When Zn2TiO4 (cubic inverse spinel, Fd-3m) is measured, the optical gap is 3.56 eV (direct Tauc plot, phase assigned within multiphase powder, diffuse reflectance Tauc plot). With DD-r²SCANH with spin-orbit coupling, we obtain for Zn₂TiO₄ in R-3, no. 148 a computed bandgap of 6.39 eV.
With HSE06 hybrid DFT, we obtain for K2LiVSe4 in Fddd a computed bandgap of 2.02 eV.
With HSE06 hybrid DFT, we obtain for Re8OsSiAs20 in C2/m a computed bandgap of 0.00 eV.
With HSE06 hybrid DFT, we obtain for BiMgNbO₆ in P-42₁m, no. 113 a computed bandgap of 1.82 eV.